Compound, Case, Functional, Remark, "Initial-state average ICOHP of the back bonds to Rh left unbroken, for surface Rh that gains 1 added F neighbors [eV]", "Back-bond strength as mean ICOHP after modification, intact Rh–Rh bonds of surface Rh bonded to 1 added F [eV]"
"rhodium (100) surface, bare before adsorption, with 10.5 × 10¹⁴ F atoms/cm² adsorbed", 1.15 nm² slab cell, r2SCAN+rVV10, from a provisional projection; its electronic state is in doubt, -1.33, -1.27